DFT results

LaZn₃Ge (lanthanum zinc germanide) in Fmm2 / PBEsol+D3(BJ) / density of states within about 0.4 eV of the Fermi level 0.289 states/eV per atom
Pd-In compound Pd₂In₃ in P-3m1, niobium atom occupying a palladium lattice site (Nb(Pd)), 1 in 12 / WC / density of states within about 0.4 eV of the Fermi level 0.396 states/eV per atom
Ru₇IrSi₈ (ruthenium iridium silicide) in Fmmm, neutral silicon vacancy (V(Si)) (next to 2 Ir and 6 Ru), 32-atom cell / r2SCAN (remark: doubtful) / density of states within about 0.4 eV of the Fermi level 0.167 states/eV per atom
Mn₄PSb₂As in Pm / r2SCAN (remark: doubtful: it relaxed to a cell whose proportions differ from the given one's by over 8%) / density of states within about 0.4 eV of the Fermi level 0.420 states/eV per atom / spin polarisation near the Fermi level 9.13 % / largest spin moment on one atom 3.977 μB / energy of mixing from Mn4PAs3 and Mn4PSb3 in the Pm structure 56.59 meV/atom
Ti-Nb-Mo-Al compound TiNbMoAl₅ in P4/mmm / BEEF-vdW / density of states within about 0.4 eV of the Fermi level 0.630 states/eV per atom
Cu3Au-type Pt₃Sn, indium atom occupying a platinum lattice site (In(Pt)), 1 in 24 / r2SCAN / density of states within about 0.4 eV of the Fermi level 0.348 states/eV per atom
rock-salt HfN in Fm-3m / optPBE-vdW / density of states within about 0.4 eV of the Fermi level 0.294 states/eV per atom
Pd-Al compound Pd₃Al in I4/mcm / rev-vdW-DF2 / density of states within about 0.4 eV of the Fermi level 0.575 states/eV per atom
Hf-Ir-Zn compound HfIr₂Zn in Fm-3m, neutral zinc vacancy (V(Zn)), 32-atom cell / LDA+SOC (remark: doubtful) / density of states within about 0.4 eV of the Fermi level 0.283 states/eV per atom
MgPd2In in P4/mmm / HSE12s / density of states within about 0.4 eV of the Fermi level 0.266 states/eV per atom
WTi₂IrO₈ (tungsten titanium iridium oxide) in Cmm2 / HSE06 / density of states within about 0.4 eV of the Fermi level 0.123 states/eV per atom
Hf-In-Ga compound Hf₁₂In₃Ga in P4/mmm / PBEsol / density of states within about 0.4 eV of the Fermi level 0.795 states/eV per atom
Sc₆As₅Se in C2/m / optB88-vdW / density of states within about 0.4 eV of the Fermi level 0.232 states/eV per atom
PdAl3 in Pnma / HSE06 / density of states within about 0.4 eV of the Fermi level 0.222 states/eV per atom
Zr2Ni2GeSb in Fdd2 / HSE06 / density of states within about 0.4 eV of the Fermi level 0.307 states/eV per atom
TiRhPdGa in I-4m2 / MS-B86bl (remark: doubtful: the average over energy may be far from the value at the Fermi level itself, and can even change the other way) / density of states within about 0.4 eV of the Fermi level 0.457 states/eV per atom
Sr₃CaFe₄O₁₂ (strontium calcium iron oxide) in Amm2, neutral oxygen vacancy (V(O)) (site 5 of 5), 40-atom cell / r²SCAN+rVV10 / density of states within about 0.4 eV of the Fermi level 0.186 states/eV per atom / spin polarisation near the Fermi level 1.03 % / net spin moment of the cell 33.04 μB / largest spin moment on one atom 3.450 μB
La₅In₂As (lanthanum indium arsenide) in I4/mcm, tin atom occupying an arsenic lattice site (Sn(As)), 1 in 4 / r2SCAN / density of states within about 0.4 eV of the Fermi level 0.898 states/eV per atom
Co₂ZrSi₂ (cobalt zirconium silicide) in I4/mmm / LDA / density of states within about 0.4 eV of the Fermi level 0.596 states/eV per atom
Ta₄Ga₂N (tantalum gallium nitride) in Pbam / HSE06 / density of states within about 0.4 eV of the Fermi level 0.289 states/eV per atom
L12 AuCu₃, gallium atom occupying a copper lattice site (Ga(Cu)), 1 in 24 / AM05 (remark: doubtful) / density of states within about 0.4 eV of the Fermi level 0.302 states/eV per atom
LaCu2Al3 in P6/mmm, Pd substituting for Cu, 1 in 18 / r²SCAN+rVV10 / density of states within about 0.4 eV of the Fermi level 0.293 states/eV per atom
TaMoN (tantalum molybdenum nitride) in P4/nmm, antimony atom occupying a tantalum lattice site (Sb(Ta)), 1 in 8 / rMS-RPBEl / density of states within about 0.4 eV of the Fermi level 0.283 states/eV per atom
WP2 in Cmc21, Ag substituting for W, 8.33% Ag / optB88-vdW (remark: doubtful: the average over energy may be far from the value at the Fermi level itself, and can even change the other way) / density of states within about 0.4 eV of the Fermi level 0.241 states/eV per atom